Computed values

(Ba, H) co-doped anatase TiO2 (1 Ba_Ti + 2 H_i in 8 f.u.), minimum-energy configuration among those examined, symmetry P1, at zero applied stress, ideal anatase axes ordered a ≤ b by DFT-PBEsol (remark: the same calculation in r2SCAN+rVV10 missed its lab check; its symmetry isn't settled) → ω_soft (E ∥ a) 162 1/cm, soft-mode frequency along the b axis 229 1/cm, c-axis soft-mode frequency 258 1/cm, relative contribution of the soft mode to the lattice dielectric constant along a 0.11, relative weight of the soft mode in the phonon part of the permittivity (E ∥ b) 0.35, soft-mode share of the c-axis lattice permittivity 0.20
TiO2 in the rutile structure with Hf occupying 1 of the Ti sites in 8 formula units, (110) layer lattice-matched to SnO2 by in-plane strain, Cm symmetry, axes labeled as in ideal rutile with a no longer than b by DFT (LDA) (remark: the same calculation in r2SCAN+rVV10 missed its lab check; functionals give different space groups; for one orientation of the dopants; the cell is polar, so this may be a frozen ferroelectric's response; r2SCAN+rVV10 missed a lab check of how strain shifts anatase's soft mode; undoped rutile TiO2 comes out much too soft) → ω_soft (E ∥ a) 36 1/cm, soft-mode frequency along the b axis 36 1/cm, c-axis soft-mode frequency 90 1/cm, relative contribution of the soft mode to the lattice dielectric constant along a 0.20, relative weight of the soft mode in the phonon part of the permittivity (E ∥ b) 0.20, soft-mode share of the c-axis lattice permittivity 0.66
Ba-substituted perovskite SrTiO3 (1 Ba on Sr sites per 4 formula units), (001)-oriented film under +2% biaxial strain, space group Pm, pseudocubic axes with a ≤ b by DFT (LDA) (remark: the same calculation in r2SCAN+rVV10 missed its lab check; functionals give different space groups; for one orientation of the dopants; the cell is polar, so this may be a frozen ferroelectric's response; r2SCAN+rVV10 missed a lab check of how strain shifts anatase's soft mode; omits the quantum motion that keeps real SrTiO3 non-polar) → ω_soft (E ∥ a) 116 1/cm, soft-mode frequency along the b axis 68 1/cm, c-axis soft-mode frequency 128 1/cm, relative contribution of the soft mode to the lattice dielectric constant along a 0.12, relative weight of the soft mode in the phonon part of the permittivity (E ∥ b) 0.17, soft-mode share of the c-axis lattice permittivity 0.20
perovskite BaTiO3 with 2 Y substituting for Ti and 1 O vacancy per 8 formula units, minimum-energy configuration among those sampled, fully optimized, P1 symmetry, a ≤ b ≤ c in pseudocubic notation by r2SCAN+rVV10 (remark: this method missed its lab check) → ω_soft (E ∥ a) 148 1/cm, soft-mode frequency along the b axis 154 1/cm, c-axis soft-mode frequency 188 1/cm, relative contribution of the soft mode to the lattice dielectric constant along a 0.12, relative weight of the soft mode in the phonon part of the permittivity (E ∥ b) 0.11, soft-mode share of the c-axis lattice permittivity 0.09
TiO2:Al,F (rutile, 1 Al_Ti + 1 F_O in 8 f.u.), pseudomorphic (110) film on IrO2, lowest-energy arrangement identified, monoclinic Cm, parent rutile axes, a ≤ b by DFT-PBEsol (remark: the same calculation in r2SCAN+rVV10 missed its lab check; the cell is polar, so this may be a frozen ferroelectric's response; r2SCAN+rVV10 missed a lab check of how strain shifts anatase's soft mode; undoped rutile TiO2 comes out much too soft) → ω_soft (E ∥ a) 63 1/cm, soft-mode frequency along the b axis 63 1/cm, c-axis soft-mode frequency 239 1/cm, relative contribution of the soft mode to the lattice dielectric constant along a 0.15, relative weight of the soft mode in the phonon part of the permittivity (E ∥ b) 0.15, soft-mode share of the c-axis lattice permittivity 0.33
rutile TiO2 with 1 Y for Ti and 1 interstitial H in 16 formula units, lowest arrangement found, stress-free, space group P1, the ideal rutile cell's axes a ≤ b by DFT-PBEsol (remark: the same calculation in r2SCAN+rVV10 missed its lab check; the rutile cell can't hold a distortion that may lower it; the cell is polar, so this may be a frozen ferroelectric's response; undoped rutile TiO2 comes out much too soft) → ω_soft (E ∥ a) 42 1/cm, soft-mode frequency along the b axis 48 1/cm, c-axis soft-mode frequency 63 1/cm, relative contribution of the soft mode to the lattice dielectric constant along a 0.26, relative weight of the soft mode in the phonon part of the permittivity (E ∥ b) 0.39, soft-mode share of the c-axis lattice permittivity 0.33
a (111) superlattice of perovskite SrTiO3 and SrZrO3, 3 and 1 cation planes in turn, stress-free, space group P-1, pseudocubic axes a ≤ b ≤ c by DFT (LDA) (remark: the same calculation in r2SCAN+rVV10 missed its lab check; omits the quantum motion that keeps real SrTiO3 non-polar) → ω_soft (E ∥ a) 90 1/cm, soft-mode frequency along the b axis 76 1/cm, c-axis soft-mode frequency 90 1/cm, relative contribution of the soft mode to the lattice dielectric constant along a 0.10, relative weight of the soft mode in the phonon part of the permittivity (E ∥ b) 0.20, soft-mode share of the c-axis lattice permittivity 0.27
Sc-doped rutile TiO2 with 2 Sc replacing Ti and 1 O vacancy per 8 formula units, lowest arrangement found, (110) film clamped to the lattice of IrO2, space group Imm2, the ideal rutile cell's axes a ≤ b by DFT-PBEsol (remark: the same calculation in r2SCAN+rVV10 missed its lab check; for one orientation of the dopants; r2SCAN+rVV10 missed a lab check of how strain shifts anatase's soft mode; undoped rutile TiO2 comes out much too soft) → ω_soft (E ∥ a) 206 1/cm, soft-mode frequency along the b axis 206 1/cm, c-axis soft-mode frequency 88 1/cm, relative contribution of the soft mode to the lattice dielectric constant along a 0.13, relative weight of the soft mode in the phonon part of the permittivity (E ∥ b) 0.13, soft-mode share of the c-axis lattice permittivity 0.33
anatase TiO2 co-doped with 1 In on Ti and 1 Cl on O sites per 8 formula units, lowest-energy configuration found, zero stress, space group Cm, ideal anatase axes with a ≤ b by DFT-PBEsol (remark: the same calculation in r2SCAN+rVV10 missed its lab check; functionals give different forms of the anatase cell; functionals disagree on how polar it is; its symmetry isn't settled) → ω_soft (E ∥ a) 18 1/cm, soft-mode frequency along the b axis 283 1/cm, c-axis soft-mode frequency 399 1/cm, relative contribution of the soft mode to the lattice dielectric constant along a 0.21, relative weight of the soft mode in the phonon part of the permittivity (E ∥ b) 0.13, soft-mode share of the c-axis lattice permittivity 0.36
RP-phase Sr2TiO4 co-doped with 1 La at the Sr site and 1 Sc at the Ti site per 4 f.u., lowest arrangement found, stress-free, space group P1, the ideal Ruddlesden-Popper cell's axes a ≤ b by DFT (LDA) (remark: the same calculation in r2SCAN+rVV10 missed its lab check; the cell is polar, so this may be a frozen ferroelectric's response) → ω_soft (E ∥ a) 137 1/cm, soft-mode frequency along the b axis 70 1/cm, c-axis soft-mode frequency 218 1/cm, relative contribution of the soft mode to the lattice dielectric constant along a 0.43, relative weight of the soft mode in the phonon part of the permittivity (E ∥ b) 0.12, soft-mode share of the c-axis lattice permittivity 0.13
Al-substituted perovskite SrHfO3 (1 Al_Hf + 1 H_i per 8 f.u.), minimum-energy configuration among those sampled, fully optimized, P1 symmetry, a ≤ b ≤ c in pseudocubic notation by DFT-PBEsol (remark: the same calculation in r2SCAN+rVV10 missed its lab check; the cell is polar, so this may be a frozen ferroelectric's response) → ω_soft (E ∥ a) 61 1/cm, soft-mode frequency along the b axis 61 1/cm, c-axis soft-mode frequency 61 1/cm, relative contribution of the soft mode to the lattice dielectric constant along a 0.11, relative weight of the soft mode in the phonon part of the permittivity (E ∥ b) 0.18, soft-mode share of the c-axis lattice permittivity 0.16
rutile TiO2 with 1 Mg for Ti and 2 Ta for Ti in 8 formula units, lowest arrangement found, stress-free, space group Imm2, the ideal rutile cell's axes a ≤ b by DFT-PBEsol (remark: the same calculation in r2SCAN+rVV10 missed its lab check; functionals disagree on how polar it is; the cell is polar, so this may be a frozen ferroelectric's response; undoped rutile TiO2 comes out much too soft) → ω_soft (E ∥ a) 105 1/cm, soft-mode frequency along the b axis 105 1/cm, c-axis soft-mode frequency 69 1/cm, relative contribution of the soft mode to the lattice dielectric constant along a 0.13, relative weight of the soft mode in the phonon part of the permittivity (E ∥ b) 0.13, soft-mode share of the c-axis lattice permittivity 0.58
perovskite SrTiO3 with 1 Zr for Ti in 4 formula units, (110) film at -2% biaxial strain, space group P1, pseudocubic axes a ≤ b by DFT-PBEsol (remark: the same calculation in r2SCAN+rVV10 missed its lab check; for one orientation of the dopants; the cell is polar, so this may be a frozen ferroelectric's response; r2SCAN+rVV10 missed a lab check of how strain shifts anatase's soft mode; omits the quantum motion that keeps real SrTiO3 non-polar) → ω_soft (E ∥ a) 51 1/cm, soft-mode frequency along the b axis 132 1/cm, c-axis soft-mode frequency 78 1/cm, relative contribution of the soft mode to the lattice dielectric constant along a 0.10, relative weight of the soft mode in the phonon part of the permittivity (E ∥ b) 0.15, soft-mode share of the c-axis lattice permittivity 0.75
rocksalt MgO/BeO (110) superlattice, 4/2 periodicity in cation planes, mechanically free, P21 space group, pseudocubic axes chosen so that a ≤ b by DFT-PBEsol (remark: the same calculation in r2SCAN+rVV10 missed its lab check) → ω_soft (E ∥ a) 181 1/cm, soft-mode frequency along the b axis 309 1/cm, c-axis soft-mode frequency 236 1/cm, relative contribution of the soft mode to the lattice dielectric constant along a 0.30, relative weight of the soft mode in the phonon part of the permittivity (E ∥ b) 0.10, soft-mode share of the c-axis lattice permittivity 0.12
perovskite polymorph of SrHfO3, (001) film, -2% epitaxial strain, P21/m structure, pseudocubic cell with a ≤ b by r2SCAN+rVV10 (remark: this method missed its lab check; r2SCAN+rVV10 missed a lab check of how strain shifts anatase's soft mode) → ω_soft (E ∥ a) 141 1/cm, soft-mode frequency along the b axis 132 1/cm, c-axis soft-mode frequency 90 1/cm, relative contribution of the soft mode to the lattice dielectric constant along a 0.17, relative weight of the soft mode in the phonon part of the permittivity (E ∥ b) 0.21, soft-mode share of the c-axis lattice permittivity 0.13
a (111) superlattice of rock-salt MgO and BeO, 5 and 1 cation planes in turn, stress-free, space group C2/m, pseudocubic axes a ≤ b ≤ c by DFT-PBEsol (remark: the same calculation in r2SCAN+rVV10 missed its lab check) → ω_soft (E ∥ a) 390 1/cm, soft-mode frequency along the b axis 390 1/cm, c-axis soft-mode frequency 248 1/cm, relative contribution of the soft mode to the lattice dielectric constant along a 0.18, relative weight of the soft mode in the phonon part of the permittivity (E ∥ b) 0.21, soft-mode share of the c-axis lattice permittivity 0.17